compound, symmetry, system, method, remark, theoretical Kane energy parameter of the lowest vertical band-to-band transition [eV]
Fe4Cu3NdO12, Im-3, "gap: HSE06, wavelength: 589, thickness: 50", r²SCAN+U, 4f levels left out, 0.21
calcium magnesium nitride (CaMg2N2), P-3m1, "gap: HSE06, wavelength: 405, thickness: 500", r2SCAN meta-GGA, -, 4.03
Ti2In2O7, C2/m, "gap: HSE06, wavelength: 589, thickness: 500", r2SCAN meta-GGA, -, 0.51
Ag2BaGeS4, I-42m, -, r2SCAN meta-GGA, -, 0.00